Q: What does r²SCAN give for NiZr2Sb (space group P21/m, No. 11)?
A: The states at the Fermi level is 0.73 per eV per atom.

Q: What does r²SCAN give for LiGdCr2O8 (space group I-4m2)?
A: The electron mass (in the ab plane) is 1.2 m_e and the electron mass (along c) is 1.2 m_e.